{"compound": "Rh0.75Ir0.25O2", "space_group": "P42/mnm", "system": "substitutionally disordered alloy", "method": "r2SCAN meta-GGA", "enthalpy of mixing [meV/atom]": -14.3, "regular-solution interaction parameter [eV per shared site]": -0.228, "net spin magnetization [Bohr magnetons per atom]": 0.11, "density [g/cm^3]": 8.33, "volume expansion relative to Vegard's rule [%]": 0.0}
{"compound": "Mn0.25Ni0.75MoO4", "space_group": "P2/c", "system": "substitutionally disordered alloy", "method": "HSE06 hybrid DFT", "computed bandgap [eV]": 2.37}
{"compound": "monoclinic HfO2", "system": "zirconium atom occupying a hafnium lattice site complexed with a hafnium vacancy (Zr(Hf)–V(Hf))", "method": "HSE06 hybrid DFT", "remark": "the host may rearrange around Zr_Hf–v_Hf(+1); a lower state of Zr_Hf–v_Hf(+1) may be missing", "net magnetic moment of the defect with charge +1 [Bohr magnetons]": 1}
{"compound": "Sn0.067Pb0.933Se", "space_group": "Fm-3m", "system": "substitutionally disordered alloy", "method": "r2SCAN+rVV10", "V/N [Å^3/atom]": 28.8}
{"compound": "SnWO4", "space_group": "P213", "system": "(110) surface, ending in SnO over O", "method": "r2SCAN meta-GGA", "depth of empty surface states below the conduction band minimum [eV]": 0.43, "direction-averaged surface stress (tensile positive) [N/m]": 0.3}
{"compound": "Ba2MgSi2O7", "space_group": "P-421m", "system": "neutral oxygen vacancy (V(O)), in the oxygen-rich limit, 4e position at fractional coordinates 0.36, 0.86, 0.75", "method": "r2SCAN meta-GGA", "formation energy before geometry optimization [eV]": 6.19, "change in total magnetic moment [Bohr magnetons]": 0.0}
{"compound": "3C-SiC", "space_group": "F-43m", "system": "P on Si's site next to a vacancy of Si", "method": "r2SCAN meta-GGA", "remark": "P_Si–v_Si(+1) can rearrange into a lower defect; P_Si–v_Si can rearrange into a lower defect", "trap level E_t − E_v (1+/0) [eV]": 0.47}
{"compound": "A-La2O3", "system": "fluorine atom occupying an oxygen lattice site complexed with a germanium atom occupying a lanthanum lattice site (F(O)–Ge(La))", "method": "r2SCAN meta-GGA", "remark": "the host may rearrange around F_O–Ge_La(-2)", "metastable trap level E_t − E_v (1−/2−) [eV]": 3.33, "metastable trap level E_t − E_v (2−/3−) [eV]": 3.84}
{"compound": "HgTe0.371S0.629", "space_group": "F-43m", "system": "random alloy", "method": "r2SCAN+rVV10", "ΔE_f [eV per atom]": -0.17}
{"compound": "Zr5Sb3S", "space_group": "P63/mcm", "system": "(11-22) face, terminated by Sb over 2 Zr", "method": "r2SCAN meta-GGA", "work function Φ [eV]": 3.78}
{"compound": "ZnGa2SiAs4", "space_group": "I-42m", "system": "silicon vacancy (V(Si))", "method": "HSE06 hybrid DFT", "remark": "further charges may be stable", "trap level E_t − E_v (2+/0) [eV]": 0.48, "trap depth E_c − E_t (2+/0) [eV]": 1.20, "trap level E_t − E_v (0/3−) [eV]": 1.23, "trap depth E_c − E_t (0/3−) [eV]": 0.45, "trap level E_t − E_v (3−/4−) [eV]": 1.64, "trap depth E_c − E_t (3−/4−) [eV]": 0.04}
{"compound": "Ba(AsF6)F", "space_group": "P-1", "system": "yttrium atom occupying a barium lattice site (Y(Ba)), in the growth limit that most favours this defect", "method": "r2SCAN with HSE06 band edges", "formation energy ΔE_f with the Fermi level at the center of the bandgap [eV]": 1.01}
{"compound": "mitrofanovite Pt3Te4", "system": "iron dissolved at low concentration", "method": "r2SCAN+rVV10", "remark": "it replaces Pt; with a chemical potential of -0.25 eV for the replaced atom", "enthalpy of dissolution of the solute from its elemental form [eV]": 0.81}
{"compound": "Ba2AlNbO6", "space_group": "Fm-3m", "system": "nitrogen atom occupying an oxygen lattice site (N(O))", "method": "r2SCAN with HSE06 band edges", "unpaired electron count at charge +1": 2, "unpaired electron count at charge 0": 1, "unpaired electron count at charge -1": 0.00}
{"compound": "K2LiAlP2", "space_group": "Ibam", "system": "phosphorus vacancy (V(P)), in the growth limit that most favours this defect", "method": "r2SCAN with HSE06 band edges", "formation energy ΔE_f with the Fermi level at the center of the bandgap [eV]": 1.29}
{"compound": "CuAl3P2Se2", "space_group": "P-4m2", "system": "Cu vacancy", "method": "DD-RSH-CAM", "trap level E_t − E_v (0/1−) [eV]": 0.18, "trap depth E_c − E_t (0/1−) [eV]": 2.22}
{"compound": "chalcopyrite Ga0.5Al0.5As", "system": "gallium vacancy (V(Ga))", "method": "HSE06 hybrid DFT", "trap level E_t − E_v (3+/1+) [eV]": 0.45, "trap depth E_c − E_t (3+/1+) [eV]": 1.63, "trap level E_t − E_v (1+/1−) [eV]": 0.64, "trap depth E_c − E_t (1+/1−) [eV]": 1.44, "trap level E_t − E_v (1−/2−) [eV]": 0.81, "trap depth E_c − E_t (1−/2−) [eV]": 1.27}
{"compound": "Cr0.238Sn0.762Se2", "space_group": "P-3m1", "system": "substitutionally disordered alloy", "method": "r2SCAN+rVV10", "V/N [Å^3/atom]": 24.4}
{"compound": "NbFeGe", "space_group": "Amm2", "system": "(010) face, terminated by NbFeGe over Fe and, on the other side, terminated by Fe over Ge", "method": "r2SCAN meta-GGA", "surface energy γ̄ (mean of top and bottom surfaces) [J/m^2]": 2.24, "mean direction-averaged surface stress (tensile positive) [N/m]": 2.9}
{"compound": "Cu2P7", "space_group": "C2/m", "system": "Se on P's site, site 8j at 0.12 0.34 0.17", "method": "r2SCAN with HSE06 band edges", "ZPL (e⁻ capture at q = +1) [eV]": 0.81, "lattice reorganization energy λ (e⁻ capture, initial q = +1) [eV]": 0.58, "average vibrational quantum for electron capture by a centre of charge +1 [meV]": 21, "lower-bound Huang-Rhys factor for capture of an electron by the defect with charge +1": 27.0, "classical electron capture barrier for charge state +1 [eV]": 0.02}
{"compound": "C10H10Cd2N4O10", "space_group": "P21/c", "method": "r2SCAN+rVV10", "exfoliation energy E_exf with the layer frozen at its bulk geometry [meV/Å²]": 67.5, "interlayer distance in the bulk crystal [angstrom]": 6.89, "shortest distance between atoms in adjacent layers [angstrom]": 1.79}
{"compound": "BaLaPd4Sn2", "space_group": "P-6m2", "system": "(0001) surface, ending in half a plane of Ba over Pd", "method": "r2SCAN meta-GGA", "surface energy per unit area [J/m^2]": 0.75}
{"compound": "NbTe2", "space_group": "Fmm2", "method": "r2SCAN+rVV10", "single-layer ionization energy (IE) [eV]": 5.19, "1L electron affinity [eV]": 5.10, "net magnetic moment of the monolayer [μB per formula unit]": 1, "layer thickness d (between outermost atomic centres) [angstrom]": 3.66, "interlayer distance in the bulk crystal [angstrom]": 7.09, "shortest distance between atoms in adjacent layers [angstrom]": 3.91}
{"compound": "LuNbO4", "space_group": "P2/c", "system": "tungsten atom occupying a niobium lattice site (W(Nb))", "method": "r2SCAN with HSE06 band edges", "remark": "further charges may be stable", "PL FWHM (300 K, hole capture, initial charge 0) [eV]": 0.66}
{"compound": "Ba2YGaTe5", "space_group": "Cmc21", "system": "yttrium vacancy (V(Y)), in the growth limit that most favours this defect", "method": "r2SCAN+rVV10 with HSE06 band edges", "remark": "further charges may be stable", "formation energy at the VBM for charge state +3 [eV]": 1.55, "formation energy at the VBM for charge state +2 [eV]": 1.27, "formation energy at the VBM for charge state +1 [eV]": 1.11, "formation energy at the VBM for charge state -1 [eV]": 2.70, "formation energy at the VBM for charge state -2 [eV]": 3.62, "formation energy at the VBM for charge state -3 [eV]": 4.15}
{"compound": "beta-Si3N4", "space_group": "P63/m", "system": "(0001) surface, ending in Si3N4 over Si3N4, from the bulk band edges", "method": "HSE06 hybrid DFT", "ionisation energy [eV]": 6.72}
{"compound": "LaTiSbO6", "space_group": "P312", "system": "(11-20) face, terminated by 2 O over O", "method": "r2SCAN meta-GGA", "filled surface-state level above E_v [eV]": 0.35, "direction-averaged surface stress (tensile positive) [N/m]": 0.9}
{"compound": "SrCa15", "space_group": "P4/mmm", "system": "(001) surface, ending in 2 Ca over 2 Ca, 2 Ca, 2 Ca, 2 Ca, 2 Ca and 2 Ca and, on the other side, ending in SrCa over 2 Ca", "method": "r2SCAN meta-GGA", "surface energy γ̄ (mean of top and bottom surfaces) [J/m^2]": 0.45, "mean direction-averaged surface stress (tensile positive) [N/m]": 0.2}
{"compound": "9M-BaIrO3", "system": "neutral oxygen vacancy (V(O)), 8j, frac. coords. 0.11 0.26 0.58, μ_O at the O-rich limit", "method": "r2SCAN meta-GGA", "formation energy before geometry optimization [eV]": 3.25, "change in total magnetic moment [Bohr magnetons]": 0.2}
{"compound": "MnCrSnO6", "space_group": "P42nm", "system": "(110) face, terminated by 2 O over O", "method": "r2SCAN+U", "filled surface-state level above E_v [eV]": 0.13, "direction-averaged surface stress (tensile positive) [N/m]": 0.9}
{"compound": "AgMoO2(PO4)", "space_group": "P21/c", "system": "(001) face, terminated by Ag (out of AgO2) over half a plane of O, O, 2 O (out of AgO2) and AgMo2OP", "method": "r2SCAN meta-GGA", "surface energy per unit area [J/m^2]": 0.44}
{"compound": "ordered AgGa0.5Al0.5O2", "space_group": "P-3m1", "system": "oxygen vacancy (V(O)), 2d position, fractional coordinates 1/3, 2/3, 0.08", "method": "r2SCAN with HSE06 band edges", "remark": "further charges may be stable", "zero-phonon line for hole capture in charge state 0 [eV]": 1.35, "Franck–Condon relaxation energy on hole trapping by the 0 charge state [eV]": 0.55, "mean phonon energy ħω for hole capture at q = 0 [meV]": 36, "lower-bound Huang-Rhys factor for capture of a hole by the defect with charge 0": 15.5, "classical energy barrier for hole capture by multiphonon emission at charge 0 [eV]": 0.29, "peak photon energy emitted if hole capture by the 0 charge state is radiative [eV]": 0.80}